{"compound": "Ga2AlN3", "space_group": "Cm", "method": "GGA-PBE", "remark": "doubtful: it includes the strain energy of another functional's geometry", "E_form [eV per atom]": -0.76}
{"compound": "CeRhHg2In3", "space_group": "P-4m2", "method": "MACE-MPA-0 (machine-learned potential)", "E_form [eV per atom]": -0.33}
{"compound": "half-Heusler MgAuSn", "method": "r²SCAN", "E_form [eV per atom]": -0.48}
{"compound": "B6AlSb7", "space_group": "R3", "method": "SevenNet-l3i5 (machine-learned potential)", "E_form [eV per atom]": 0.34}
{"compound": "PbHgSTe", "space_group": "#156", "method": "optB88-vdW", "remark": "doubtful: it includes the strain energy of another functional's geometry", "E_form [eV per atom]": -0.16}
{"compound": "InAl2P3", "space_group": "#119", "method": "GGA-PBEsol", "E_form [eV per atom]": -0.44}
{"compound": "Ti3NiPd2Ge3", "space_group": "#38", "method": "r²SCAN", "remark": "doubtful: it includes the strain energy of another functional's geometry", "E_form [eV per atom]": -0.69}
{"compound": "HfSi7C8", "space_group": "#6", "method": "TPSS", "remark": "doubtful: it includes the strain energy of another functional's geometry", "E_form [eV per atom]": -0.25}
{"compound": "GeSc2STe3", "space_group": "#44", "method": "GGA-PBE", "E_form [eV per atom]": -0.88}
{"compound": "Pb2AsTaO6", "space_group": "#38", "method": "LDA", "remark": "doubtful: it includes the strain energy of another functional's geometry", "E_form [eV per atom]": -2.01}
{"compound": "TiHfCO", "space_group": "#160", "method": "GGA-PBEsol", "E_form [eV per atom]": -1.88}
{"compound": "Gd3Zn4Ge4", "space_group": "#71", "method": "PBE+U", "E_form [eV per atom]": -0.47}
{"compound": "Ge2HfTiO6", "space_group": "#225", "method": "GGA-PBE", "E_form [eV per atom]": -2.09}
{"compound": "Cd3BN3", "space_group": "#123", "method": "SevenNet-0 (machine-learned potential)", "E_form [eV per atom]": 0.13}
{"compound": "RbDyPdO3", "space_group": "#44", "method": "MACE-MPA-0 (machine-learned potential)", "E_form [eV per atom]": -1.88}
{"compound": "SrCr2Ga2", "space_group": "#22", "method": "GGA-PBE", "E_form [eV per atom]": 0.20}
{"compound": "Bi3SbSeTe5", "space_group": "#8", "method": "GGA-PBE", "E_form [eV per atom]": -0.21}
{"compound": "Y2HfGeO7", "space_group": "Cm", "method": "r²SCAN", "remark": "doubtful: it includes the strain energy of another functional's geometry", "E_form [eV per atom]": -3.36}
{"compound": "Mg2Zn2SeTe3", "space_group": "Fmm2", "method": "r²SCAN", "E_form [eV per atom]": -0.87}
{"compound": "B4N3P", "space_group": "#8", "method": "r²SCAN", "E_form [eV per atom]": -0.63}
{"compound": "PdReS4", "space_group": "#74", "method": "PET-OMat-S (machine-learned potential)", "E_form [eV per atom]": -0.20}
{"compound": "VMoSe3Te", "space_group": "#156", "method": "LDA", "remark": "doubtful: it includes the strain energy of another functional's geometry", "E_form [eV per atom]": -0.59}
{"compound": "WMoPdSi3", "space_group": "#38", "method": "MACE-MPA-0 (machine-learned potential)", "E_form [eV per atom]": -0.19}
{"compound": "ZnB4In", "space_group": "#47", "method": "GGA-PBEsol", "E_form [eV per atom]": 0.43}
{"compound": "ZrSe2", "space_group": "#137", "method": "SevenNet-0 (machine-learned potential)", "remark": "doubtful: it includes the strain energy of another functional's geometry", "E_form [eV per atom]": -1.17}
{"compound": "Ta2Nb2MoC5", "space_group": "#166", "method": "MACE-MPA-0 (machine-learned potential)", "E_form [eV per atom]": -0.44}
{"compound": "Cr8GeSi13", "space_group": "#8", "method": "GGA-PBE", "E_form [eV per atom]": -0.18}
{"compound": "ErRuNiSi2", "space_group": "I-4m2", "method": "GGA-PBE", "E_form [eV per atom]": -0.83}
{"compound": "NbW2RuO8", "space_group": "Cmmm", "method": "LDA", "remark": "doubtful: it includes the strain energy of another functional's geometry", "E_form [eV per atom]": -2.30}
{"compound": "Na2Mg2GeSe", "space_group": "#25", "method": "SevenNet-l3i5 (machine-learned potential)", "remark": "doubtful: it relaxed to a cell whose proportions differ from the given one's by over 8%", "E_form [eV per atom]": -0.45}
{"compound": "Ta2Nb2TiC5", "space_group": "#8", "method": "r²SCAN", "remark": "doubtful: it includes the strain energy of another functional's geometry", "E_form [eV per atom]": -0.77}
{"compound": "TiPd2Hg", "space_group": "Fm-3m", "method": "optB88-vdW", "remark": "doubtful: it includes the strain energy of another functional's geometry", "E_form [eV per atom]": -0.32}